- rhombohedral Ba2LaTaO6 (No. 148), +0.8% [1-100] uniaxial strain: r2SCAN-L (remark: doubtful: the cells may differ in a second way, such as a distortion that only some of them made, so their differences needn't come from the stated change) uniaxial stress, positive in tension 0.645 GPa
- Ir5Al4Ge (P4/mmm), +1% uniaxial strain along [110]: PBEsol uniaxial stress, positive in tension 1.705 GPa
- double perovskite MgLa2GeO6, +1% [11-20] uniaxial strain: r2SCAN uniaxial stress, positive in tension 2.336 GPa
- trigonal CsYHgF6 (No. 149), +1% [0001] uniaxial strain: TM uniaxial stress, positive in tension 0.097 GPa
- tetragonal Sc5Co4Ni (No. 123), +0.8% [100] uniaxial strain: HSE06 uniaxial stress, positive in tension 1.232 GPa
- Cu2TeBr6 (R-3), +2.4% uniaxial strain along [1-100]: HSE06+D3 (remark: doubtful: the cell may not be fully relaxed) uniaxial stress, positive in tension 0.590 GPa
- Ga2Sb (P63/mmc), -1.2% uniaxial strain along [0001]: SCAN uniaxial stress, positive in tension -0.333 GPa
- tetragonal cadmium diarsenide (No. 98), -0.75% [110] uniaxial strain: TM uniaxial stress, positive in tension -0.476 GPa